4H-silicon carbide in P6$_{3}$mc, H–Cl defect pair (H$_{\mathrm{i}}$–Cl$_{\mathrm{C}}$), C_h site, net magnetic moment 1 μB at q = +1 and 0 μB at q = 0, not the lowest-energy form but a metastable one at q = +1 by r2SCAN + one-dimensional multiphonon theory with HSE06 coupling (remark: depends on the cell's size; near or past the s-wave limit, so it only shows fast capture; depends on where the coupling is taken; such values missed their lab check badly, and real capture can be far faster) => direct multiphonon electron capture cross-section at 300 K, charge state +1 3e-13 cm²
Al3 Pt2 in P$\bar{3}$m1, freestanding nanowire (growth direction [2$\bar{1}$$\bar{1}$0], diameter 0.58 nm), 7 atoms per unit cell, composition Al$_{4}$Pt$_{3}$ by DFT-r2SCAN (remark: this method missed its lab check on elements' work functions; magnetic here, unlike the bulk, perhaps spuriously) => WF 4.41 eV
splitting off of C from adsorbed CH$_{2}$C, leaving adsorbed CH$_{2}$, on Si-terminated tetragonal MoSi$_{2}$(112) by r2SCAN+rVV10//rev-vdW-DF2 (remark: the same calculation in rev-vdW-DF2 missed its lab check; the surface itself rearranges; the saddle has no imaginary mode on a rigid slab) => barrier height from the adsorbed reactant to the transition state 1.37 eV
Co diffusion along the (11-23)[1-100] symmetric tilt grain boundary in hcp Ru by DFT-r2SCAN (remark: this method missed its lab check; may depend on the cell's width) => Q = E$_{f}$ + E$_{m}$ along [11$\bar{2}$$\bar{2}$] (E$_{f}$ = 0 if no defect must form) 2.58 eV, activation energy in the easiest direction minus the bulk value -3.12 eV, lowest grain-boundary diffusion activation energy relative to bulk, including the segregation energy -3.49 eV
a free-standing (011) film of 8 cation layers cut from polar orthorhombic (Pca21) HfO2, polar axis c, with 3 HF taken up on each face per 37 Å² cell by LDA on r2SCAN+rVV10 geometries (remark: not checked against measurements; includes the effect of the field from its faces' net charge; the bare film is only metastable) => average adsorption energy E$_{ads}$ per HF molecule, referenced to the clean slab (negative if favourable) -2.234 eV
SiO2 on 4H-SiC(1-100), C atom (bonded to 1 C at 1.55 Å and 3 Si at 1.93 to 1.96 Å; bonded to the added C; 1.1 Å into the 4H-SiC from the interface) at interstitial C (charge 0; 0.9 Å into the 4H-SiC from the interface) in a stack by PBEsol ΔSCF on HSE06 geometries (remark: atoms' shifts narrowly missed their lab check; one small model of the interface; includes a wider rearrangement of the stack; atoms move off their sites) => C 1s XPS peak shift toward higher binding energy relative to the mean line inside defect-free 4H-SiC 0.92 eV, initial-state component of the C 1s binding-energy shift, referenced to the average peak position inside pristine 4H-SiC 0.89 eV, core-hole relaxation contribution to the C 1s chemical shift vs. the defect-free 4H-SiC interior average 0.03 eV
CH$_{3}$CHCH$_{3}$* → CH$_{3}$CHCH$_{2}$* + H* on the Si/Ti-terminated C54-TiSi$_{2}$(131) surface (lattice parameters a < b < c) by RPBE//rev-vdW-DF2 (remark: not checked against measurements) => ΔE$_{r}$ (each adsorbed species calculated separately) 0.25 eV
Ta$_{2}$O$_{5}$ (amorphous, 4.7 surface OH per nm²), surface O atom (bonded to H and Ta, and to Al of the adsorbate; 1.0 Å below the adsorbate-free surface's top heavy atom) beside the adsorbed product of the step O-AlMe(OiPr)* + H2O → O-Al(OH)(OiPr)* + CH4 (earlier: AlMe2(OiPr) monomer binds at O-H and loses Me as CH4), adsorption density 0.79 nm⁻² by HSE06 ΔSCF on r2SCAN+rVV10 geometries (remark: its lab check passed, but had no case like this; one small patch, and a learned potential made the glass; the surface is metastable, as it has a lower form; the product may have lower forms) => BE(O 1s) relative to E$_{vac}$ of the surface prior to adsorption (single-line experimental calibration) 537.06 eV, O 1s chemical shift referenced to the substrate's own O 1s line 1.74 eV
a single Cu adatom at an A step (with a square microfacet) of Zn(0001) by transition-state theory on r2SCAN+rVV10 (remark: this method missed its lab check on barriers; the adatom is metastable, as it's lower once it enters or rearranges the surface) => k$_{edge}$ per path for hopping along the step foot (T = 25 °C) 1.7e+06 s⁻¹, k$_{edge}$ per path for hopping along the step foot (T = 100 °C) 3.1e+07 s⁻¹, k$_{edge}$ per path for hopping along the step foot (T = 250 °C) 8.9e+08 s⁻¹, k$_{edge}$ per path for hopping along the step foot (T = 400 °C) 5.6e+09 s⁻¹
protonolysis reaction RuO(OH)F$_{3}$(g) + H$_{2}$O(g) → RuO(OH)$_{2}$F$_{2}$(g) + HF(g) by ωB97M-V//ωB97X-D3(BJ) (remark: this method missed its lab check on transition metals' reaction enthalpies) => heat of reaction ΔH at 298 K -28.6 kJ/mol, Gibbs free energy of reaction at 100 °C and 1 bar -21.2 kJ/mol, Gibbs free energy of reaction at 200 °C and 1 bar -19.3 kJ/mol, Gibbs free energy of reaction at 300 °C and 1 bar -17.6 kJ/mol, Gibbs free energy of reaction at 400 °C and 1 bar -15.9 kJ/mol
α-cristobalite SiO$_{2}$(101) surface with 4.9 single silanol groups per nm², band of the skeletal bend at CH bonded to two C and Hf (mixed with the bend of CH bonded to two C and Hf; the higher in wavenumber of 2 such; 3 modes per cell) at the reacting site after the step O-Hf(C5H5)2Cl* + H2O → O-Hf(C5H5)2(OH)* + HCl (earlier: HfCp2Cl2 binds at O-H and loses Cl as HCl), 1.6 nm² per periodic cell by r2SCAN+rVV10 (remark: such values missed their lab check in r2SCAN+rVV10; the product may have lower forms) => intensity-weighted centroid of the harmonic frequencies 861 1/cm
W diffusion in bulk Mo by DFT-r2SCAN (remark: this method missed its lab check) => total activation energy for diffusion 4.71 eV
initially bare GaAs(110), after adsorbing 3.0 H per nm², 1.35 nm² cell by rev-vdW-DF2//r2SCAN+rVV10 (remark: r2SCAN+rVV10 missed its lab check on level shifts) => change in vacuum level on surface modification, aligned to the potential in the slab interior -0.06 eV
β-Si3N4 in P63/m, Hf on Si's site next to P on Si's site, in its lowest form at each charge by DFT-HSE06 (remark: its two charges lie on unlike sites or axes; not checked against measurements) => transition level ε(+/-) measured from the VBM 3.70 eV, pressure coefficient of the energy separation from the VBM up to the (+1/-1) level 12 meV/GPa, pressure dependence of the (+1/-1) level depth below E$_{C}$, d(E$_{C}$ − E$_{T}$)/dP 2 meV/GPa
Cd1 Mg3 Te4 in P$\bar{4}$3m, Nb on the Cd site (Nb$_{\mathrm{Cd}}$), alloy with ordered site occupancies by r2SCAN+rVV10 with HSE06 band edges (remark: such peaks were too low in GaN) => emission maximum assuming radiative hole capture by a center of charge 0 1.64 eV
cubic indium oxide, B on the O site (B$_{\mathrm{O}}$), relaxed off-site B, interstitial–vacancy-like configuration, defect charge +5 by DFT-HSE06 => boron–indium separation for the 4th closest In in the combined coordination environment of B and its unrelaxed site 4.83 Å, B–In bond-stretching force constant (4th closest In atom among the neighbours of B and of its original site) 0.2 eV/Å²
CH$_{3}$C(O)$_{2}$CHC(CH$_{2}$)O(ads) → CH$_{3}$C(O)$_{2}$CHC(CH)O(ads) + H(ads) on the Ir(100) surface by harmonic transition-state theory on optB88-vdW//rev-vdW-DF2 (remark: the same calculation in rev-vdW-DF2 missed its lab check on barriers) => log10 of the forward rate constant in s⁻¹ at 200 °C 6.7, log10 of the forward rate constant in s⁻¹ at 300 °C 7.8, log10 of the forward rate constant in s⁻¹ at 400 °C 8.6, log10 of the reverse rate constant in s⁻¹ at 300 °C, per site at unit coverages 7.0
gaseous Ga(O2CH)3, name: tris(formato)gallium by binary-encounter-Bethe (BEB) theory on Hartree-Fock orbitals with an ωB97M-V threshold (remark: not checked against measurements) => electron-impact ionisation rate coefficient for Maxwellian electrons at kT = 2 eV 1.2e-16 m³/s
O-site F in amorphous Ga-Zn mixed oxide ([Ga]:[Zn] = 1:1), charge -1, as a fluoride ion, with two electrons trapped near it, with F bonded to Ga at 1.93 Å, Zn at 2.35 Å, Zn at 2.36 Å by DFT-r2SCAN (remark: a learned potential made the glass) => highest harmonic vibrational frequency of the defect atoms (host fixed) 383 1/cm, net atomic charge of that F from Bader analysis -0.81 e
amorphous ZrO$_{2}$ film on amorphous Al$_{2}$O$_{3}$, Al atom (bonded to 4 O at 1.72 to 2.08 Å; 1.8 Å from the defect's centre; 1.6 Å into the amorphous Al2O3 from the interface) at an O vacancy (charge 0; 2.0 Å into the amorphous Al2O3 from the interface) in a stack by PBEsol ΔSCF on HSE06 geometries (remark: atoms' shifts narrowly missed their lab check; one small model of the interface; the frozen core made Al's shifts 12% off in test molecules) => Al 2p CLS vs. the same atom with the defect absent -0.68 eV, initial-state component of the Al 2p CLS vs. the same atom in the defect-free cell -0.24 eV, final-state (screening) contribution to the Al 2p binding energy shift relative to the same atom in the defect-free structure -0.44 eV
gas-phase ligand exchange Ru(C2H5)Cp(CO)2 + SiH2I2 → RuCpI(CO)2 + SiH2ICH2CH3 by PW6B95-D3(BJ)//ωB97X-D3(BJ) (remark: not checked against measurements) => heat of reaction ΔH at 298 K -73.8 kJ/mol
bare Rh(111) surface, band of the rock of CH3 bonded to C (mixed with the twist of CH2 bonded to C and two Rh; scissor of CH2 bonded to C and two Rh; the highest in wavenumber of 3 such; one mode per cell) at the reacting site before the step Et* + H* → C2H6 (earlier: C2H6 dissociates at a bond to H), 1.0 nm² per periodic cell by r2SCAN+rVV10 => relative contribution of the named vibration to the band 37 %
complex of one sulfur vacancy and 2 fluorine atoms near the interface of amorphous HfO$_{2}$ on single-layer WS$_{2}$, distance to interface 1 = 1.5 Å, in 1L-WS$_{2}$ by r2SCAN+rVV10 (remark: one site in one model; includes a wider rearrangement of the stack; not checked against measurements) => passivation reaction energy (negative = exothermic) with F$_{2}$ molecules as the reservoir, E$_{F}$ at mid-gap of monolayer WS$_{2}$ -6.23 eV, passivation reaction energy (negative if exothermic) from 2 HF, releasing H2 (Fermi level at mid-gap of monolayer WS2) -0.60 eV
coherent Si$_{0.5}$Ge$_{0.5}$/Si(001) heterostructure with Si$_{0.5}$Ge$_{0.5}$ strained to the substrate, Si atom (bonded to 1 H at 1.64 Å, 3 Si at 2.33 to 2.34 Å and 1 Ge at 2.56 Å; bonded to the added H; 0.4 Å into the Si0.5Ge0.5 from the interface) at interstitial H (charge -1; 0.5 Å into the Si from the interface) in a stack by r2SCAN ΔSCF on HSE06 geometries (remark: atoms' shifts narrowly missed their lab check; one small model of the interface; the frozen core made Si's shifts 12% too large in test molecules) => Si 2p CLS vs. the mean BE in the defect-free Si$_{0.5}$Ge$_{0.5}$ interior -0.46 eV
a Ge dangling bond (backed by two Si and one Ge) near the interface of SiO2 on relaxed Si0.25Ge0.75(001), 0.9 Å into the Si0.25Ge0.75 from interface 1, total charge 0, reaction: Ge-H + HF → Ge-F + H2 by r2SCAN+rVV10 (remark: one path at one site in one model; an end point may not be fully relaxed; not checked against measurements) => activation barrier in the forward direction 1.74 eV, reverse reaction barrier 0.91 eV, reaction energy ΔE$_{r}$ (E$_{FS}$ − E$_{IS}$) 0.83 eV
amorphous In-Zn oxide (In:Zn = 5:1), O atom (bonded to 3 In; 2.86 Å from the defect) at an O vacancy (charge +2; the missing O was bonded to 3 In; nearest metals In at 2.5 Å, In at 2.6 Å, In at 2.6 Å, In at 3.4 Å and In at 3.4 Å) by LAK on r2SCAN geometries (remark: such values missed their lab check; a learned potential made the glass) => ¹⁷O quadrupolar coupling constant C_Q 5.00 MHz
α-gallium nitride, N–In defect pair (N$_{\mathrm{i}}$–In$_{\mathrm{Ga}}$), total magnetization (μB): 1 for q = +2, 2 for q = +1 by DFT-HSE06 (remark: the pair isn't bound at some charges; such barriers missed their lab check, and real ones can be far lower) => ΔE$_{b}$ for electron capture, q = +2 (classical, from potential energy curves along the configuration coordinate) 0.63 eV, Marcus electron-capture barrier, q = +2 0.95 eV, ΔE$_{b}$ for hole capture, q = +1 (classical, from potential energy curves along the configuration coordinate) 0.05 eV, non-radiative hole-capture barrier by Marcus theory, starting from charge state +1 0.06 eV
amorphous In-Ga-Zn oxide (In:Ga:Zn = 4:1:1), O atom (bonded to 3 In; to 4 In without the defect; 2.91 Å from the defect) at interstitial H (charge -1; as H on metal; nearest metals In at 1.9 Å, In at 2.0 Å, In at 2.7 Å, In at 2.9 Å and In at 3.5 Å) by LAK on r2SCAN geometries (remark: such values missed their lab check; a learned potential made the glass; usually not the lowest form at this charge) => ¹⁷O quadrupolar coupling constant C_Q 4.03 MHz
a-InGaO (In:Ga = 1:1), O atom (bonded to 3 In at 2.02 to 2.22 Å), defect-free, melt-quenched sample 5 by r2SCAN with semicore states (remark: such values missed their lab check; a learned potential made the glass) => ¹⁷O quadrupolar coupling constant C_Q 3.29 MHz
protonolysis reaction SiHCl$_{2}$I(g) + HI(g) → SiHClI$_{2}$(g) + HCl(g) by ωB97X-D3(BJ) => Δ$_{r}$S(298 K, 1 bar) -1.6 J/(mol K), ΔZPVE from reactants to products 1.5 kJ/mol
initially bare amorphous InGaZnO$_{4}$, with O replaced by 2 Cl at 0.9 per nm², recoil ejection of ZnCl from the surface, single trajectory, E$_{recoil}$ = 12.04 eV, ZnCl with its bridging ligands kicked collectively along the outward normal, 2 Zn–O + 1 Zn–Cl + 1 Cl–Zn bonds to the surface, Zn depth 1.37 Å below the top atom, cell area 1.16 nm², 0 K by r2SCAN molecular dynamics (remark: a learned potential made the glass) => backward pull on the ZnCl unit 10.55 fs into the trajectory 1.90 eV/Å, backward pull on the ZnCl unit 22.09 fs into the trajectory 2.37 eV/Å, backward pull on the ZnCl unit 34.09 fs into the trajectory 2.70 eV/Å, backward pull on the ZnCl unit 47.01 fs into the trajectory 2.73 eV/Å, backward pull on the ZnCl unit 61.13 fs into the trajectory 2.86 eV/Å, backward pull on the ZnCl unit 75.32 fs into the trajectory 2.68 eV/Å
normal Si-O bond close to the Si(001)/HfO$_{2}$ interface, 0.4 Å into the Si from interface 1, the upper (001) face of Si against HfO2, total charge 0, reaction: Si-O + H2O → Si-OH + H-O by HISS + transition-state theory with a kT/h prefactor (remark: one path at one site in one model; the bonds that change differ from those named; not checked against measurements) => common logarithm of the forward rate coefficient in s⁻¹, with zero-point correction, at 125 °C -6.2, common logarithm of the forward rate coefficient in s⁻¹, with zero-point correction, at 400 °C 1.8, base-10 logarithm of the reverse rate constant (s⁻¹) including zero-point energy at 125 °C 2.6, base-10 logarithm of the reverse rate constant (s⁻¹) including zero-point energy at 400 °C 7.1